Calculated properties

HSE06-D3(BJ)//r²SCAN+rVV10 gives the etch step *Si + *NH2 + HBr(g) → *Si-Br + NH3(g) (HBr turning NH2 into NH3; once the site has reacted with 2 HBr) on bare (0001) surface of β-Si3N4 (1.50 nm² supercell) (remark: not checked against measurements; the surface is metastable, as it has a lower form) an E_ads of the reactant (negative if bound) of -0.95 eV and a reaction energy before product desorption (relative to isolated reactants) of -2.37 eV.
r²SCAN+rVV10 gives the etch step (*Ge)2(*GeH)Ge(CH3) + H2O(g) → (*Ge)2Ge(CH3)(OH) + *GeH2 (H2O breaking the Ge-Ge dimer bond) on dimerized Ge(100)-(2×1) with one terminal Ge-H bond per dimer atom (1.28 nm² supercell) (remark: not checked against measurements) an E_ads of the reactant (negative if bound) of -0.22 eV and an E_rxn (product minus isolated reactants) of 0.07 eV.